crystal	symmetry	system	theory	remark	result
Sb₈Se₃S₉(001) surface	P1̄, triclinic	terminated by Se over S, 2 Sb, 2 S and 2 S, from the bulk band edges	r²SCAN+rVV10	-	electron affinity χ 4.19 eV
Mg3TeO6	R-3	Sb on Te's site, site 3a at 0 0 0	r²SCAN with HSE06 band edges	further charges may be stable	PL band width W(300 K) for electron capture by the 0 state 0.76 eV
rhombohedral lanthanum iron oxide(101̄4) surface	-	terminated by O over LaFeO	r²SCAN+U	-	energy of occupied surface states above the valence band maximum 0.14 eV; azimuthally averaged tensile surface stress 1.4 N/m
Sr3SiO	Pnma	(010) surface, ending in half a plane of Sr over SrSi, from the bulk band edges	r²SCAN+rVV10	-	E_vac − E_VBM 2.33 eV